First-principles data

## Cs3SbS3 [P213]
r2SCAN+rVV10 results
density: 3.84 g/cm³
energy above competing phases: -84 meV/atom
cohesive energy: 3.24 eV/atom

## KRhCd3 [Cmmm]
r2SCAN results
density: 6.01 g/cm³
energy above competing phases: 129 meV/atom
cohesive energy: 1.93 eV/atom
states at Fermi level: 0.53 per eV per atom

## BaFe12O19 [P63/mmc]
r2SCAN+U results
density: 5.26 g/cm³
energy above competing phases: 0 meV/atom
observed: density = 5.28 g/cm³ (magnetoplumbite, M, 298 K, X-ray)

## Y3VO6 [R-3, #148]
r2SCAN results
density: 5.06 g/cm³
energy above competing phases: 27 meV/atom
cohesive energy: 6.97 eV/atom

## ScHf5N6 [C2/m, #12]
r2SCAN results
density: 12.26 g/cm³
energy above competing phases: 14 meV/atom
cohesive energy: 7.35 eV/atom
states at Fermi level: 0.28 per eV per atom

## LiAgGaF5 [C2/c, #15]
r2SCAN results
density: 4.61 g/cm³
energy above competing phases: 7 meV/atom
cohesive energy: 4.02 eV/atom

## Ga2O3 [Cc]
r2SCAN results
density: 4.49 g/cm³
energy above competing phases: 164 meV/atom
cohesive energy: 4.76 eV/atom
observed: Ga2O3 (C2/m): cohesive energy = 4.94 eV per atom (heats of formation); Ga2O3 (corundum, R-3c): density = 6.44 g/cm³ (calculated from unit cell)

## AgHg2GaTe4 [I-42m, #121]
r2SCAN+rVV10 results
density: 6.98 g/cm³
energy above competing phases: 3 meV/atom
cohesive energy: 2.44 eV/atom

## Dy2IrGa3 [P63/mmc, #194]
r2SCAN results
density: 10.93 g/cm³
energy above competing phases: 48 meV/atom
states at Fermi level: 0.24 per eV per atom

## B1 zinc selenide
r2SCAN results
density: 6.38 g/cm³
cohesive energy: 2.53 eV/atom
states at Fermi level: 0.23 per eV per atom
observed: ZnSe (F-43m): density = 5.27 g/cm³ (Irtran 4), cohesive energy = 2.58 eV per atom (printed per chemical bond, four bonds per atom pair)

## sodium iridate [C2/m, #12]
r2SCAN results
density: 7.06 g/cm³
energy above competing phases: 8 meV/atom
cohesive energy: 4.34 eV/atom
states at Fermi level: 0.15 per eV per atom

## Tc3Co [P63/mmc, #194]
PBEsol results
density: 11.32 g/cm³
energy above competing phases: -33 meV/atom
states at Fermi level: 1.09 per eV per atom